DFT results

## Mn2SnS6 in C2/m
HSE06 results
calculated electronic band gap of a single layer: 1.31 eV

## CuC3NH4I in P-1, Va_{I}, in equilibrium with the phases into which the crystal would decompose
r²SCAN+rVV10 with HSE06 band edges results
remark: further charges may be stable
formation energy for E_F in the middle of the band gap: 1.19 eV

## rutile SnO2, Zn_{i}
HSE06 results
remark: further charges may be stable
(2+/+) charge transition level below the CBM: 0.10 eV
(+/0) charge transition level below the CBM: 0.03 eV

## WRu3 in Pm-3m, (110) surface, ending in 2 Ru over WRu
r²SCAN results
work function φ: 4.3 eV

## Dy(H2PO2)3 in C2/m, H vacancy, site 8j at 0.24 0.19 0.87, in equilibrium with the phases into which the crystal would decompose
r²SCAN+rVV10 with HSE06 band edges results
remark: By its imaginary polar vibration the perfect crystal would distort at 0 K, and these numbers are for the undistorted form
charge-state +1 formation energy (E_F at the VB maximum): -1.42 eV
charge-state 0 formation energy (E_F at the VB maximum): 1.40 eV
charge-state -1 formation energy (E_F at the VB maximum): 5.28 eV

## BaCu2SnSe4(011) slab in Ama2, terminated by Se over 2 Cu
r²SCAN+rVV10 results
work function φ: 5.1 eV

## Bi3Ga5O12 in Ia-3d, Va_{O}, in the growth that favours it most
r²SCAN with HSE06 band edges results
remark: further charges may be stable
charge-state +2 formation energy (E_F at the VB maximum): -1.99 eV
charge-state +1 formation energy (E_F at the VB maximum): 0.30 eV
charge-state 0 formation energy (E_F at the VB maximum): 2.26 eV

## Sc0.754In0.246N in Fm-3m, random solid solution
r²SCAN results
mean nearest-neighbour Sc–N distance: 2.26 Å
mean nearest-neighbour In–N distance: 2.31 Å

## YMg11Pd in C2/m, (010) surface, ending in 2 Mg over 2 Mg and 2 Mg
r²SCAN results
work function φ: 3.9 eV

## Tb3Pd7P4 in C2/m, (001) surface, ending in half a plane of Pd over Pd and Tb
r²SCAN results
work function φ: 3.8 eV

## tungstenite (WS2) in P63/mmc, Cl_{S}
HSE06 results
(+/0) charge transition level above the VBM: 1.09 eV
(+/0) charge transition level below the CBM: 0.57 eV

## Sr2GaO3Br in P4/nmm
r²SCAN+rVV10 results
E_exf per unit area: 19.0 meV/Å^2
energy cost per atom of exfoliating a layer: 20 meV atom⁻¹
ionisation energy of the monolayer: 6.87 eV
electron affinity of an isolated layer: 3.79 eV